Mo3 Si1 (space group Pm-3n), randomly located silicon vacancy defects (V_Si), c = 12.0/100 per lattice site, or 48% relative to Si sites only, static ions, directional average
functional: LDA + Kubo-Greenwood on PBEsol geometries
remark: not checked against measurements
residual electrical resistivity: 85.9 μΩ·cm
specific residual resistivity of the defects ρ0/c: 7.2 μΩ cm per % of sites

the gas-phase reaction Ti(tBu)(NMe2)3 → Ti(NMe2)3 + tBu
functional: PBE0-D3(BJ)
Ti-L bond length in the reactant (L = leaving ligand, bound through C): 2.153 Å
total Wiberg-Mayer bond order to the leaving ligand: 0.69
compliance-based force constant of the bond that breaks: 159 N/m
net Bader charge on the leaving group in the reactant: -0.52 e
vertical electronic dissociation energy (unrelaxed fragments): 282 kJ mol⁻¹

fluorinated monoclinic HfO2(-111) surface (18.3 F/nm²), O atom (bonded to H and C; donating an H bond to F) of intact adsorbed HCOOH, at a coverage of 0.76/nm²
functional: r2SCAN+rVV10
remark: the surface is metastable, as it has a lower form; a bond of the surface opens
d_O-H: 1.00 Å
d_O-C: 1.29 Å
H···acceptor distance of the hydrogen bond donated to F: 1.57 Å
perpendicular height above the outermost heavy atom of the adsorbate-free substrate: 1.5 Å

Mo(NtBu)2(NMe2)2 adsorbed on bare RuO2(110), coverage 0.85 per nm², reacted: split into MoC10H24N3 (on O and Ru) and C2H6N (on Ru), 1 Mo-N bond opened
functional: rev-vdW-DF2
remark: the same calculation in r2SCAN+rVV10 missed its lab check; other products may be lower
ΔE_ads, reactive, from the gas phase (exothermic < 0): -3.33 eV

otherwise hydrogen-terminated Si(001) 2x1 surface, reaction SiHCl3(g) → SiHCl2* + Cl* (dissociative adsorption) at the two atoms of one dimer (bare Si and bare Si), 2.36 nm² surface cell
functional: transition-state theory on HSE06-D3(BJ)//r2SCAN+rVV10 with a ωB97M-V cluster correction
remark: r2SCAN+rVV10 missed its lab check on barriers
log10 of the surface reaction rate constant in s⁻¹, starting from the adsorbed state, at 800 °C: 10.8
log10 of the surface reaction rate constant in s⁻¹, starting from the adsorbed state, at 1000 °C: 11.0

layered hexagonal phase of AlN with a scandium cation fraction of 25%, constrained to stay flat, pinned to the wurtzite polymorph's (0001) surface mesh, biaxial in-plane strain of 0%, cation disorder from a single Al36Sc12N48 SQS
functional: HSE06 on r2SCAN+rVV10 geometries
remark: not checked against measurements
E_VBM − E_VBM(wurtzite film), aligned at the anions: 1.51 eV
CBM relative to the wurtzite film's CBM (anion-aligned): -0.49 eV

adsorbed CH3C(CH2)OH on Cu(111)
functional: RPBE//rev-vdW-DF2
remark: the same calculation in rev-vdW-DF2 missed its lab check
chemisorption or physisorption energy (negative if bound): 0.22 eV
ΔEf (vs. CH4(g), H2O(g), H2(g)): 3.93 eV

breakdown of CNC(CH3)NC already adsorbed on ruthenium (10-15) into CH3CNC* and CN*
functional: harmonic transition-state theory on r2SCAN+rVV10//rev-vdW-DF2
remark: the same calculation in rev-vdW-DF2 missed its lab check on barriers
log10 of the rate constant of the forward reaction in s⁻¹ at 200 °C: 6.7
log10 of the rate constant of the forward reaction in s⁻¹ at 300 °C: 7.9
log10 of the rate constant of the forward reaction in s⁻¹ at 400 °C: 8.7
log₁₀(k_−1/s⁻¹), reverse step, per site with θ = 1 for each reacting adsorbate, T = 300 °C: 0.6